Computed values

crystal, system, method, remark, ¹⁷O C_Q [MHz], asymmetry ηQ of the quadrupole coupling tensor
a-InGaZnO4 (cooling rate 3 K/ps), "O atom (bonded to 1 Ga and 3 Zn; 3.77 Å from the defect) at interstitial H (charge -1; as a hydroxyl; nearest metals Zn at 2.3 Å, Zn at 2.5 Å, In at 2.6 Å, In at 2.6 Å and Ga at 3.0 Å)", r2SCAN, "such values missed their lab check; a learned potential made the glass; it may ionize in a larger cell; metals trap two of the electrons, and in HSE06 such forms are almost never as stable as charge +1", 2.98, 0.63